First-principles data

According to r2SCAN+rVV10, the reaction GeH4(g) → GeH3* + H* (dissociative adsorption) at the two atoms of one dimer (bare Si and bare Si) on clean Si0.75Ge0.25(001)-2×1 (2.41 nm² cell) (remark: one random arrangement of the alloy) has a length of the new Ge-Si bond in the product of 2.37 Å and a length of the new H-Si bond in the product of 1.49 Å. According to r2SCAN+rVV10, the reaction Ge2H6(g) → GeH3* + GeH3* (dissociative adsorption) at the two atoms of one dimer (bare Si and bare Si) on H-passivated Si₀.₅Ge₀.₅(001)-2×1, except at the reaction site (A = 2.46 nm² per surface cell) (remark: one random arrangement of the alloy) has a length of the new Ge-Si bond in the product (shorter of two) of 2.37 Å and a length of the new Ge-Si bond in the product (longer of two) of 2.37 Å. At the r2SCAN+rVV10 level, the reaction GeCl2(g) + Cl* → GeCl3* (insertion in a surface bond) at a surface Si atom on Cl-covered Si(110) (1.25 nm² cell) (remark: includes the strain of a crowded layer) shows a length of the new Ge-Si bond in the product of 2.66 Å and a length of the new Ge-Cl bond in the product of 2.15 Å. At the r2SCAN+rVV10 level, the reaction GeH4(g) → GeH3* + H* (dissociative adsorption) at the two atoms of one dimer (bare Si and bare Si) on clean Si(001)-2×1 with one P atom just underneath the site (A = 2.36 nm² per surface cell) shows a length of the new Ge-Si bond in the product of 2.37 Å and a length of the new H-Si bond in the product of 1.49 Å. At the r2SCAN+rVV10 level, the reaction Ge2H6(g) → GeH3* + GeH3* (dissociative adsorption) at the two atoms of one dimer (bare Si and bare Si) on Si(001) 2×1 surface, H-terminated away from the reaction site, with one C atom immediately beneath the site (A = 2.36 nm² per surface cell) shows a length of the new Ge-Si bond in the product (shorter of two) of 2.37 Å and a length of the new Ge-Si bond in the product (longer of two) of 2.39 Å.